Simulation summary

With r2SCAN, we obtain for an O vacancy with 2 N in place of 2 O beside it near the interface of amorphous SiO2 on amorphous InGaZnO4 (model 2) (0.5 Å into the amorphous InGaZnO4 from interface 1) (remark: one site in one model; the glass itself may hold the carrier; the same calculation in HSE06 missed its lab check) an ε(+1/0) − E_VBM, a-InGaZnO4 of 0.97 eV. With r2SCAN, we obtain for interstitial O near the interface of amorphous Al2O3 on amorphous InGaZnO4 (5.0 Å into the amorphous Al2O3 from interface 2, bonded to 2 Al + 1 O at charge 0, bonded to 3 Al at charge -2) (remark: one site in one model; the same calculation in HSE06 missed its lab check) an ε(0/-2) − E_VBM, a-InGaZnO4 of 1.23 eV.